According to r2SCAN, a Ga atom (bonded to 4 O; to 5 O without the defect; 2.04 Å from the defect) at an O vacancy (charge +2; the missing O was bonded to 3 Ga; nearest metals Ga at 2.0 Å, Ga at 2.0 Å, Ga at 2.3 Å, Ga at 2.8 Å and Ga at 3.0 Å) in amorphous InGaO_x (In/Ga = 1/5) (remark: not checked against measurements; a learned potential made the glass; without the cell's charged background, about 0.2 eV higher per unit of positive charge; with the core hole its sign may differ) has an initial-state contribution to the Ga 1s binding energy shift from the average over Ga atoms in the defect-free film of 0.44 eV and an initial-state gallium 1s core-electron binding energy minus that of the same atom without the defect of 0.94 eV.
At the r2SCAN level, a Ga atom (bonded to 4 O; 3.05 Å from the defect) at an O vacancy (charge +2; the missing O was bonded to 2 Ga and 1 Zn; nearest metals Zn at 2.6 Å, Zn at 3.0 Å, Ga at 3.1 Å, Ga at 3.2 Å and Ga at 3.6 Å) in amorphous GaZnO_x (Ga/Zn = 2/1) (remark: not checked against measurements; a learned potential made the glass; without the cell's charged background, about 0.2 eV higher per unit of positive charge; with the core hole its sign may differ) shows an initial-state contribution to the Ga 1s binding energy shift from the average over Ga atoms in the defect-free film of 0.92 eV and an initial-state gallium 1s core-electron binding energy minus that of the same atom without the defect of 0.83 eV.
At the r2SCAN level, a Ga atom (bonded to 5 O; to 4 O without the defect; 3.82 Å from the defect) at interstitial H (charge -1; as H on metal; nearest metals Zn at 1.6 Å, Zn at 2.2 Å, Zn at 2.4 Å, Zn at 2.8 Å and Ga at 2.8 Å) in amorphous Ga-Zn oxide (Ga:Zn = 1:1) (remark: not checked against measurements; a learned potential made the glass; usually not the lowest form at this charge; includes a lasting rearrangement of the glass; without the cell's charged background, about 0.2 eV higher per unit of positive charge; with the core hole its sign may differ) shows an initial-state contribution to the Ga 1s binding energy shift from the average over Ga atoms in the defect-free film of 0.22 eV and an initial-state gallium 1s core-electron binding energy minus that of the same atom without the defect of 0.09 eV.
According to r2SCAN, a Ga atom (neighbours O at 1.80, 1.84 and 1.92 Å; H at 1.59 Å; nearest metal Ga at 2.79 Å; 1.59 Å from the defect) at an O vacancy holding one H (charge -1; as H on metal; the missing O was bonded to 1 In and 2 Ga; nearest metals Ga at 1.9 Å, In at 2.0 Å, Ga at 2.5 Å, Zn at 2.7 Å and In at 3.1 Å) in amorphous In-Ga-Zn-O (In:Ga:Zn = 1:2:1) (remark: not checked against measurements; a learned potential made the glass; metals trap two of the electrons, and in HSE06 such forms are almost never as stable as charge +1; includes a lasting rearrangement of the glass; without the cell's charged background, about 0.2 eV higher per unit of positive charge; with the core hole its sign may differ) has an initial-state contribution to the Ga 1s binding energy shift from the average over Ga atoms in the defect-free film of 0.39 eV and an initial-state gallium 1s core-electron binding energy minus that of the same atom without the defect of 0.17 eV.
According to r2SCAN, a Ga atom (neighbours O at 1.87, 1.90, 1.93, 1.97 and 1.98 Å; nearest metal In at 2.98 Å; 2.38 Å from the defect) at interstitial H (charge +1; as a hydroxyl; nearest metals Ga at 2.4 Å, In at 2.6 Å, Ga at 2.7 Å, Ga at 3.1 Å and Ga at 3.2 Å) in amorphous In-Ga-Zn-O (In:Ga:Zn = 3:2:1) (remark: not checked against measurements; a learned potential made the glass; includes a lasting rearrangement of the glass; without the cell's charged background, about 0.2 eV higher per unit of positive charge; with the core hole its sign may differ) has an initial-state contribution to the Ga 1s binding energy shift from the average over Ga atoms in the defect-free film of -0.13 eV and an initial-state gallium 1s core-electron binding energy minus that of the same atom without the defect of 0.35 eV.
At the r2SCAN level, a Ga atom (bonded to 5 O; 3.89 Å from the defect) at interstitial H (charge -1; as H on metal; nearest metals Ga at 1.6 Å, Zn at 1.9 Å, Ga at 3.0 Å, Ga at 3.2 Å and Ga at 3.2 Å) in amorphous GaZnO_x (Ga/Zn = 5/1) (remark: not checked against measurements; a learned potential made the glass; usually not the lowest form at this charge; without the cell's charged background, about 0.2 eV higher per unit of positive charge; with the core hole its sign may differ) shows an initial-state contribution to the Ga 1s binding energy shift from the average over Ga atoms in the defect-free film of -0.39 eV and an initial-state gallium 1s core-electron binding energy minus that of the same atom without the defect of 0.02 eV.
According to r2SCAN, a Ga atom (bonded to 4 O; to 5 O without the defect; 3.35 Å from the defect) at an O vacancy with one H 3.2 Å away (charge -1; as H on metal; the missing O was bonded to 1 In, 1 Ga and 2 Zn; the metals nearest to the vacant site are Ga at 1.5 Å, In at 1.9 Å, Zn at 2.2 Å, In at 3.0 Å and In at 3.6 Å) in amorphous In-Ga-Zn-O (In:Ga:Zn = 2:1:2) (remark: not checked against measurements; a learned potential made the glass; metals trap two of the electrons, and in HSE06 such forms are almost never as stable as charge +1; without the cell's charged background, about 0.2 eV higher per unit of positive charge; with the core hole its sign may differ) has an initial-state contribution to the Ga 1s binding energy shift from the average over Ga atoms in the defect-free film of 0.35 eV and an initial-state gallium 1s core-electron binding energy minus that of the same atom without the defect of 0.09 eV.
At the r2SCAN level, a Ga atom (bonded to 4 O; 3.12 Å from the defect) at interstitial H (charge -1; as H on metal; nearest metals In at 1.8 Å, In at 2.1 Å, In at 2.8 Å, Ga at 3.1 Å and In at 3.2 Å) in amorphous In-Ga-Zn-O (In:Ga:Zn = 2:1:1) (remark: not checked against measurements; a learned potential made the glass; usually not the lowest form at this charge; without the cell's charged background, about 0.2 eV higher per unit of positive charge; with the core hole its sign may differ) shows an initial-state contribution to the Ga 1s binding energy shift from the average over Ga atoms in the defect-free film of -0.04 eV and an initial-state gallium 1s core-electron binding energy minus that of the same atom without the defect of -0.03 eV.
At the r2SCAN level, a Ga atom (bonded to 4 O; 3.20 Å from the defect) at an O vacancy holding two H (charge +2; as one H on metal and a hydroxyl; the missing O was bonded to 4 Zn; nearest metals Zn at 1.8 Å, Zn at 2.1 Å, Zn at 2.7 Å, Zn at 2.9 Å and Ga at 3.5 Å) in amorphous In-Ga-Zn-O (In:Ga:Zn = 1:3:6) (remark: not checked against measurements; a learned potential made the glass; without the cell's charged background, about 0.2 eV higher per unit of positive charge; with the core hole its sign may differ) shows an initial-state contribution to the Ga 1s binding energy shift from the average over Ga atoms in the defect-free film of -0.05 eV and an initial-state gallium 1s core-electron binding energy minus that of the same atom without the defect of 0.06 eV.
According to r2SCAN, a Ga atom (neighbours O at 1.83, 1.83 and 1.85 Å; H at 1.60 Å; nearest metal Ga at 2.69 Å; 1.6 Å from the defect) at interstitial H (charge -1; as H on metal; nearest metals Ga at 1.6 Å, Ga at 2.0 Å, Ga at 3.1 Å, Ga at 3.6 Å and Ga at 3.6 Å) in amorphous Ga2O3 (remark: not checked against measurements; a learned potential made the glass; usually not the lowest form at this charge; without the cell's charged background, about 0.2 eV higher per unit of positive charge; with the core hole its sign may differ) has an initial-state contribution to the Ga 1s binding energy shift from the average over Ga atoms in the defect-free film of -0.39 eV and an initial-state gallium 1s core-electron binding energy minus that of the same atom without the defect of -0.26 eV.
At the r2SCAN level, a Ga atom (bonded to 4 O; 3.61 Å from the defect) at an O vacancy (charge 0; the missing O was bonded to 1 In and 3 Ga; nearest metals Ga at 1.5 Å, Ga at 2.0 Å, Ga at 2.4 Å, In at 2.5 Å and Ga at 3.2 Å) in amorphous In-Ga-Zn-O (In:Ga:Zn = 1:4:1) (remark: not checked against measurements; a learned potential made the glass; with the core hole its sign may differ) shows an initial-state contribution to the Ga 1s binding energy shift from the average over Ga atoms in the defect-free film of 0.02 eV and an initial-state gallium 1s core-electron binding energy minus that of the same atom without the defect of -0.22 eV.
At the r2SCAN level, a Ga atom (with a share of the trapped electrons; neighbours O at 1.86, 1.87 and 1.92 Å; nearest metal Ga at 2.62 Å; 1.56 Å from the defect) at an O vacancy (charge 0; the missing O was bonded to 3 Ga and 1 Zn; nearest metals Ga at 1.6 Å, Ga at 1.7 Å, Ga at 2.1 Å, Zn at 2.4 Å and Ga at 3.1 Å) in amorphous GaZnO_x (Ga/Zn = 1/2) (remark: not checked against measurements; a learned potential made the glass; with the core hole its sign may differ) shows an initial-state contribution to the Ga 1s binding energy shift from the average over Ga atoms in the defect-free film of 0.28 eV and an initial-state gallium 1s core-electron binding energy minus that of the same atom without the defect of 0.08 eV.
According to r2SCAN, a Ga atom (bonded to 4 O; 3.08 Å from the defect) at an O vacancy (charge +2; the missing O was bonded to 1 Ga and 3 Zn; nearest metals Zn at 2.2 Å, Zn at 2.4 Å, Zn at 2.8 Å, Ga at 2.9 Å and Ga at 3.1 Å) in amorphous GaZnO_x (Ga/Zn = 1/5) (remark: not checked against measurements; a learned potential made the glass; includes a lasting rearrangement of the glass; without the cell's charged background, about 0.2 eV higher per unit of positive charge; with the core hole its sign may differ) has an initial-state contribution to the Ga 1s binding energy shift from the average over Ga atoms in the defect-free film of 0.38 eV and an initial-state gallium 1s core-electron binding energy minus that of the same atom without the defect of 0.05 eV.
At the r2SCAN level, a Ga atom (neighbours O at 1.82, 1.91, 1.94 and 2.03 Å; H at 1.62 Å; nearest metal Ga at 2.99 Å; 1.62 Å from the defect) at interstitial H (charge -1; as H on metal; nearest metals Ga at 1.6 Å, In at 2.0 Å, Ga at 2.7 Å, In at 2.7 Å and Ga at 3.3 Å) in amorphous In-Ga oxide (In:Ga = 1:1) (remark: not checked against measurements; a learned potential made the glass; usually not the lowest form at this charge; without the cell's charged background, about 0.2 eV higher per unit of positive charge; with the core hole its sign may differ) shows an initial-state contribution to the Ga 1s binding energy shift from the average over Ga atoms in the defect-free film of -0.17 eV and an initial-state gallium 1s core-electron binding energy minus that of the same atom without the defect of -0.17 eV.
At the r2SCAN level, a Ga atom (bonded to 5 O; 3.26 Å from the defect) at an O vacancy holding one H (charge +1; as H on metal; the missing O was bonded to 3 In and 1 Zn; nearest metals In at 2.2 Å, In at 2.3 Å, Zn at 2.5 Å, In at 2.6 Å and Ga at 3.3 Å) in amorphous In-Ga-Zn-O (In:Ga:Zn = 4:1:1) (remark: not checked against measurements; a learned potential made the glass; without the cell's charged background, about 0.2 eV higher per unit of positive charge; with the core hole its sign may differ) shows an initial-state contribution to the Ga 1s binding energy shift from the average over Ga atoms in the defect-free film of -0.23 eV and an initial-state gallium 1s core-electron binding energy minus that of the same atom without the defect of 0.05 eV.
At the r2SCAN level, a Ga atom (bonded to 4 O; 2.31 Å from the defect) at interstitial H (charge -1; as a hydroxyl; nearest metals Ga at 2.3 Å, In at 2.7 Å, In at 2.8 Å, In at 2.9 Å and In at 3.1 Å) in amorphous InGaO_x (In/Ga = 3/1) (remark: not checked against measurements; a learned potential made the glass; metals trap two of the electrons, and in HSE06 such forms are almost never as stable as charge +1; includes a lasting rearrangement of the glass; without the cell's charged background, about 0.2 eV higher per unit of positive charge; with the core hole its sign may differ) shows an initial-state contribution to the Ga 1s binding energy shift from the average over Ga atoms in the defect-free film of -0.13 eV and an initial-state gallium 1s core-electron binding energy minus that of the same atom without the defect of -0.33 eV.
According to r2SCAN, a Ga atom (bonded to 4 O; 2.57 Å from the defect) at an O vacancy (charge +2; the missing O was bonded to 3 In and 1 Ga; nearest metals In at 2.4 Å, In at 2.5 Å, Ga at 2.6 Å, In at 2.8 Å and Zn at 3.4 Å) in amorphous In-Ga-Zn-O (In:Ga:Zn = 5:1:6) (remark: not checked against measurements; a learned potential made the glass; without the cell's charged background, about 0.2 eV higher per unit of positive charge; with the core hole its sign may differ) has an initial-state contribution to the Ga 1s binding energy shift from the average over Ga atoms in the defect-free film of 0.21 eV and an initial-state gallium 1s core-electron binding energy minus that of the same atom without the defect of 0.45 eV.
According to r2SCAN, a Ga atom (bonded to 4 O; 3.91 Å from the defect) at an O vacancy (charge +2; the missing O was bonded to 4 In; nearest metals In at 2.2 Å, In at 2.4 Å, In at 2.7 Å, In at 2.8 Å and In at 3.5 Å) in amorphous In-Ga-Zn-O (In:Ga:Zn = 10:1:1) (remark: not checked against measurements; a learned potential made the glass; without the cell's charged background, about 0.2 eV higher per unit of positive charge; with the core hole its sign may differ) has an initial-state contribution to the Ga 1s binding energy shift from the average over Ga atoms in the defect-free film of 0.08 eV and an initial-state gallium 1s core-electron binding energy minus that of the same atom without the defect of 0.04 eV.
At the r2SCAN level, a Ga atom (bonded to 5 O; 3.50 Å from the defect) at an O vacancy holding one H (charge +1; as H on metal; the missing O was bonded to 2 In and 2 Ga; nearest metals Ga at 1.9 Å, In at 2.1 Å, In at 2.3 Å, Ga at 2.5 Å and Ga at 3.7 Å) in amorphous In-Ga oxide (In:Ga = 1:2) (remark: not checked against measurements; a learned potential made the glass; the structure isn't a minimum in HSE06; without the cell's charged background, about 0.2 eV higher per unit of positive charge; with the core hole its sign may differ) shows an initial-state contribution to the Ga 1s binding energy shift from the average over Ga atoms in the defect-free film of 0.01 eV and an initial-state gallium 1s core-electron binding energy minus that of the same atom without the defect of 0.06 eV.
At the r2SCAN level, a Ga atom (bonded to 5 O; to 4 O without the defect; 3.99 Å from the defect) at an O vacancy (charge +2; the missing O was bonded to 1 In and 2 Ga; nearest metals Ga at 1.9 Å, Ga at 2.3 Å, In at 2.5 Å, In at 3.0 Å and Ga at 3.2 Å) in amorphous In-Ga-Zn-O (In:Ga:Zn = 2:3:1) (remark: not checked against measurements; a learned potential made the glass; without the cell's charged background, about 0.2 eV higher per unit of positive charge; with the core hole its sign may differ) shows an initial-state contribution to the Ga 1s binding energy shift from the average over Ga atoms in the defect-free film of -0.06 eV and an initial-state gallium 1s core-electron binding energy minus that of the same atom without the defect of -0.18 eV.
At the r2SCAN level, a Ga atom (bonded to 4 O; 3.32 Å from the defect) at an O vacancy holding one H (charge +1; as H on metal; the missing O was bonded to 2 In and 2 Ga; nearest metals In at 1.9 Å, Ga at 2.0 Å, In at 2.1 Å, Ga at 2.9 Å and Ga at 3.6 Å) in amorphous InGaO_x (In/Ga = 2/1) (remark: not checked against measurements; a learned potential made the glass; includes a lasting rearrangement of the glass; without the cell's charged background, about 0.2 eV higher per unit of positive charge; with the core hole its sign may differ) shows an initial-state contribution to the Ga 1s binding energy shift from the average over Ga atoms in the defect-free film of 0.00 eV and an initial-state gallium 1s core-electron binding energy minus that of the same atom without the defect of -0.10 eV.
According to r2SCAN, a Ga atom (bonded to 4 O; 3.86 Å from the defect) at an O vacancy with one H 3.7 Å away (charge -1; as H on metal; the missing O was bonded to 1 In, 1 Ga and 2 Zn; the metals nearest to the vacant site are Ga at 1.2 Å, Ga at 1.7 Å, Ga at 2.8 Å, Zn at 3.0 Å and In at 3.3 Å) in amorphous InGaZnO4 (cooled at 3 K/ps) (remark: not checked against measurements; a learned potential made the glass; it may ionize in a larger cell; metals trap two of the electrons, and in HSE06 such forms are almost never as stable as charge +1; without the cell's charged background, about 0.2 eV higher per unit of positive charge; with the core hole its sign may differ) has an initial-state contribution to the Ga 1s binding energy shift from the average over Ga atoms in the defect-free film of -0.19 eV and an initial-state gallium 1s core-electron binding energy minus that of the same atom without the defect of 0.11 eV.
According to r2SCAN, a Ga atom (bonded to 4 O; 3.80 Å from the defect) at an O vacancy (charge 0; the missing O was bonded to 2 Ga and 1 Zn; nearest metals Ga at 1.5 Å, Ga at 1.7 Å, Zn at 2.0 Å, Zn at 3.5 Å and Ga at 3.6 Å) in amorphous In-Ga-Zn oxide (In:Ga:Zn = 1:1:2) (remark: not checked against measurements; a learned potential made the glass; with the core hole its sign may differ) has an initial-state contribution to the Ga 1s binding energy shift from the average over Ga atoms in the defect-free film of 0.26 eV and an initial-state gallium 1s core-electron binding energy minus that of the same atom without the defect of -0.03 eV.